DFT results

hybrid DFT (HSE06) predicts that orthorhombic YNbIr₂Sb₂ (space group Pmn2₁, no. 31) has an electronic permittivity of 15.0, a refractive index of 3.87, a birefringence of 0.042, a reflectance below the gap of 0.347 and an electronic polarisability of 25.4 Å³ per formula unit.
DFT (r2SCAN) predicts that tetragonal HoAu₂ (space group I4/mmm, no. 139) has a superconducting temperature at other mu star without 4f moments (0.10) of 0.00 K and a superconducting temperature at other mu star without 4f moments (0.16) of 0.00 K.